Calculated properties

When Cu as an interstitial at the interface of SiO2 on 4H-SiC(0001) (1.74×10¹⁴ per cm²) is calculated with HSE06 (remark: includes band bending; an idealized interface; this method failed its lab check), the ΔV_dopant (electron energy, SiO2 − SiC) is -0.21 eV.

When P6422 TaSi2(0001) on Pnma Co2Si(101) is calculated with r²SCAN+rVV10, the ideal work of separation is 4.88 J m⁻², the minimum atom–atom distance between film and substrate is 2.18 angstrom and the Φ(TaSi2) − Φ(Co2Si) is -0.55 eV.

When Au5Sn on GaN(0001) is calculated with r2SCAN, the areal energy density of the interface is 0.81 J m⁻².

When amorphous La0.6Ta0.4O1.9 on GaN is calculated with r2SCAN (remark: a learned potential made the glass), the gate dielectric density is 6.863 g/cm³ and the ion-clamped dielectric constant of the insulator is 4.043.

When Cd(0001) on a diamond-structured C(111) substrate is calculated with r²SCAN+rVV10 (remark: this method failed its lab check), the ideal work of separation is 0.54 J m⁻², the work of adhesion (capped at twice the metal surface energy) is 0.54 J m⁻² and the equilibrium contact angle is 81 deg.

When In0.0625Al0.9375N/Al0.3125Ga0.6875N on AlN(10−10) is calculated with HSE06+SOC, the conduction band discontinuity ΔEc (positive if higher in Al0.3125Ga0.6875N) is -0.480 eV, the theoretical energy gap of In0.0625Al0.9375N is 5.039 eV and the theoretical energy gap of Al0.3125Ga0.6875N is 4.087 eV.

We ran r²SCAN+rVV10 with HSE06 band edges on the CdI2/PtSe2 vdW heterojunction and found that its conduction band discontinuity ΔEc (positive if higher in CdI2) is 0.515 eV.

When the Ni2In/4H-SiC(0001) contact is calculated with r²SCAN with HSE06 band edges (remark: this method failed its lab check), the Schottky barrier Φn is 1.42 eV and the Schottky barrier Φp is 1.72 eV.

When SrSn2As2(0001) on InSe(0001) [P-6m2] is calculated with r²SCAN+rVV10 with HSE06 band edges (remark: this method failed a lab check: a barrier's change between two metals on one substrate), the Schottky barrier Φn is -0.42 eV and the Schottky barrier Φp is 1.52 eV.

We ran r2SCAN on a largely disordered Tl3Mo gate electrode on a-HfO2, with 2 O/nm² at the interface (remark: a learned potential made the glass) and found that its Φm,vac (separated metal slab) is 3.986 eV and its ideal work of separation with unrelaxed surfaces is 1.417 J m⁻².

We ran r²SCAN+rVV10 on a film of TeO2(100) on Ni(100) (remark: this method missed its lab check) and found that its film's static dielectric constant along the surface normal is 21.2.

When a crystalline HfN gate electrode on a-HfO2, with 2 O/nm² at the interface is calculated with r²SCAN with HSE06 band edges (remark: a learned potential made the glass; doubtful), the Schottky barrier Φp is 4.312 eV.